Calculated properties

Formula  Symmetry  Case  Functional  Remark  Result
ZrTaAlC  Cm  -  DFT-HSE06  -  V/N 16 Å^3/atom
K2AgIrCl6  No. 164  -  PET-OMat-S (machine-learned potential)  -  lowest optical phonon frequency at Γ (imaginary shown as negative) -37.64 cm^-1
SrAuSb  No. 187  -0.8% uniaxial strain along [11-20]  MACE-MPA-0 (machine-learned potential)  -  lowest optical phonon frequency at Γ (imaginary shown as negative) 27.31 cm^-1
Zr3Co4Zn  No. 166  -  r2SCAN+rVV10  -  magnetic moment per atom 0.3 Bohr magnetons per atom
Cu2AlBS4  I-4  +1.6% biaxial strain in the (001) plane, other dimensions held  DFT-r2SCAN  -  energy relative to the unstrained structure 5.497 meV atom⁻¹; mean in-plane stress (negative in compression) 3.274 GPa
ZrTi2VGe2  No. 99  -  PET-OMat-S (machine-learned potential)  -  B0 122 GPa
Y2PtAg  Fm-3m  -  DFT-PBEsol  without LO-TO splitting  highest-frequency Γ mode without LO–TO splitting 170 cm^-1
Sc2RuNi  No. 225  -  DFT-r2SCAN  -  D_calc 6.486 g/cm³; mean nearest-neighbor separation 2.748 angstrom; unit-cell parameter a 6.347 angstrom; mean distance d_avg of the 8 nearest atoms from the Ni site 2.748 angstrom